Q: What does r²SCAN give for InAlWO₆ (P3̄1c) (biaxial ε∥ = +3%, (0001) plane)?
A: The calculated lowest direct band-gap energy E_dir is 3.037 eV.

Task: estimate the GW (G0W0@r2SCAN) result for ZrSn2C3 (Imm2).
Answer: calculated lowest direct band-gap energy E_dir 1.685 eV

Task: estimate the HSE result for SrPbSe₂ (R3̄m) (in the BaPbSe₂ lattice).
Answer: calculated lowest direct band-gap energy E_dir 2.139 eV

Task: estimate the r²SCAN result for MgY₂GeO₆ (R3̄).
Answer: calculated lowest direct band-gap energy E_dir 5.778 eV

Task: estimate the r²SCAN result for ReNCl₄ (I4) (6 GPa).
Answer: calculated lowest direct band-gap energy E_dir 1.140 eV

Q: What does HSEsol+SOC give for Cs₃TeO₄F (P4̄3m) (biaxial ε∥ = +1.5%, (111) plane)?
A: The calculated lowest direct band-gap energy E_dir is 4.938 eV.

Q: What does ωB97X give for BaCa₂Sb₂ (P3̄m1)?
A: The calculated lowest direct band-gap energy E_dir is 6.276 eV.

Q: What does HSE give for K₃As (P6₃/mmc) (in the K₃P lattice)?
A: The calculated lowest direct band-gap energy E_dir is 0.861 eV.

Q: What does HSE give for CaAgSb (P63mc)?
A: The calculated lowest direct band-gap energy E_dir is 1.081 eV.

Task: estimate the evGW0@r2SCAN result for Al₂Tl₂SSe₃ (P3m1) (biaxial ε∥ = -1%, (0001) plane).
Answer: calculated lowest direct band-gap energy E_dir 1.853 eV

Task: estimate the HSE06+D3(BJ) result for AgHSe (Aem2) ((100) plane strained biaxially by +3%, remaining dimensions unchanged) (remark: doubtful: it relaxed to a cell whose proportions differ from the given one's by over 8%).
Answer: calculated lowest direct band-gap energy E_dir 2.784 eV, strain energy per atom 3.510 meV per atom and avg. in-plane stress (+ = tension) 0.863 GPa

Task: estimate the HSE result for Cs2NaAsCl6 (Fm-3m).
Answer: calculated lowest direct band-gap energy E_dir 4.134 eV

Task: estimate the HSE result for PbSn₂ZnS₄ (Cm) (biaxial ε∥ = -1.5%, (100) plane).
Answer: calculated lowest direct band-gap energy E_dir 1.820 eV, strain energy per atom 1.809 meV per atom and avg. in-plane stress (+ = tension) -0.758 GPa

Task: estimate the TASK result for Cd₂Zn₃Se₄Te (R3m) (in the Mg₂Zn₃Se₄Te lattice).
Answer: calculated lowest direct band-gap energy E_dir 1.226 eV

Q: What does r2SCAN+rVV10 give for Cd₃Mg₃S₂Se₄ (P3m1)?
A: The calculated lowest direct band-gap energy E_dir is 1.781 eV.

Q: What does r2SCAN+rVV10 give for AgAlSnS₄ (I4̄)?
A: The calculated lowest direct band-gap energy E_dir is 2.176 eV.

In the lab, unstrained PtS (P42/mmc) shows an optical gap of 0.8 eV (298 K).
Task: estimate the LDA result for tetragonal PtS ([100] axis strained uniaxially by +2%).
Answer: calculated lowest direct band-gap energy E_dir 0.294 eV

Task: estimate the LDA result for Al₂SiTe (I4̄2d).
Answer: calculated lowest direct band-gap energy E_dir 0.876 eV

Task: estimate the HSE result for thortveitite (Sc₂Si₂O₇).
Answer: calculated lowest direct band-gap energy E_dir 6.580 eV

Q: What does DD-r2SCANH give for Ba₂PbSnSe₃S (Pm)?
A: The calculated lowest direct band-gap energy E_dir is 2.135 eV.

Q: What does HSE give for M-type LuTaO4 (C2/c) (-1.5% uniaxial strain along [001], other dimensions held)?
A: The calculated lowest direct band-gap energy E_dir is 5.882 eV.

Q: What does DSH give for Rb₂SeI₄ (I4/mmm) (in the K₂SeI₄ lattice)?
A: The calculated lowest direct band-gap energy E_dir is 3.362 eV.

Task: estimate the GGA-PBEsol result for Fr4Au4Se3S (Imm2).
Answer: calculated lowest direct band-gap energy E_dir 1.694 eV

Task: estimate the GW (G0W0@HSE06) result for InGa₄PAs₄ (R3m) (2 GPa).
Answer: calculated lowest direct band-gap energy E_dir 1.424 eV